First-principles data

We ran r2SCAN on Hf<sub>2</sub>BN (Cmcm, orthorhombic) and found that its volume is 12.3 Å³ per atom. We ran r2SCAN on a neutral La vacancy in LiLa2RuO6 (P21/c) (40-atom cell) (remark: not the ground state) and found that its net spin moment of the cell is 9 μB and its largest spin moment on one atom is 1.507 μB. We ran SCAN+rVV10 on the point defect Nb<sub>Bi</sub> in Bi<sub>2</sub>Si<sub>3</sub>O<sub>9</sub> (P6<sub>3</sub>/m, hexagonal) (1 out of 4) and found that its net spin moment of the cell is 1.999 μB and its largest spin moment on one atom is 1.432 μB. When a (010)-oriented surface of Ba<sub>2</sub>Se<sub>3</sub> (P-1, triclinic) (film thickness 9.8 Å) is calculated with HSE06, the theoretical band gap is 2.58 eV. When the (010) surface of TaW3 (Immm) (4.5 Å film) is calculated with HSE06, the theoretical band gap is 0.00 eV. We ran PET-OMAD-S (machine-learned potential) on a (001)-oriented surface of LaPdSn<sub>2</sub> (Cmcm, orthorhombic) (film thickness 6.9 Å) and found that its surface energy is 0.76 J/m². We ran PBEsol on a neutral Mo vacancy (next to 12 Fe and 4 Mo) in Mo3RuFe8 (P3m1) (36-atom cell) and found that its density of states within about 0.4 eV of the Fermi level is 1.225 states/eV per atom, its spin polarisation near the Fermi level is 8.31 %, its net spin moment of the cell is 21.93 μB and its largest spin moment on one atom is 1.245 μB. We ran SOGGA on HfZrCS (P-6m2, hexagonal) and found that its density of states within about 0.4 eV of the Fermi level is 0.216 states/eV per atom.